DFT results

Ge₃RhSr (P4/nmm, tetragonal) | r²SCAN (remark: the magnetic order is undecided) | magnetic moment 0.00 μB/atom
CdCu₂GeS₃Te(111) surface (Cm, monoclinic) | r²SCAN | surface energy 0.43 J/m2
CuNa₂O₈S₂ (P1̄, triclinic) | r²SCAN+U+rVV10 | energy above competing phases 15 meV/atom
Al₂BaK₃Mn₂O₈ (P4̄, tetragonal) | r²SCAN+U | density 3.74 g/cm³ | energy above competing phases 74 meV/atom
TiSi2O6 (C2), (001) surface | r²SCAN | ionization potential 8.50 eV
Cu₂Se₄SiSr (P3₁21, trigonal) | r²SCAN+rVV10 | bulk modulus 57 GPa
BaFe₂Sb₂Sc₄ (P4/mmm, tetragonal) | r²SCAN | shear modulus 28 GPa | Young's modulus 71 GPa
CsHfN₁₂Si₆W₂ (P6̄2m, hexagonal) | r²SCAN | formation energy -1.15 eV/atom
AsTeTi₂(202̄1) surface (P6̄m2, hexagonal) | r²SCAN | surface energy 0.71 J/m2
Ge₂Mo₃N₂ (P6̄m2, hexagonal) | r²SCAN | density 8.60 g/cm³ | energy above competing phases 202 meV/atom | cohesive energy 5.07 eV/atom | states at Fermi level 0.32 per eV per atom
Al₇Cu₂₄Ti(111) surface (Fm3̄m, cubic) | r²SCAN | surface energy 1.72 J/m2
Al₁₇Gd₁₂N₃O₄₅Si₃ (P1, triclinic) | r²SCAN | density 6.00 g/cm³ | energy above competing phases 24 meV/atom | cohesive energy 6.67 eV/atom
Al₂LiNaTe₄ (I4̄, tetragonal) | r²SCAN | formation energy -0.83 eV/atom
MgCd2MnTe4 (I-4) | r²SCAN | largest atomic moment 4.41 μB | magnetisation 0.00 T | lead of parallel spins over the best other order -6 meV per magnetic atom
La₇O₂₄Sc₈Th (Pm, monoclinic) | HSE | formation energy -3.63 eV/atom
BaO (P6̄m2, hexagonal) | r²SCAN+rVV10 | mean surface energy of the equilibrium shape 0.75 J/m² | flatness of the equilibrium shape 1.24 | elongation of the equilibrium shape 1 | formation energy of a 5 nm particle -2.598 eV per atom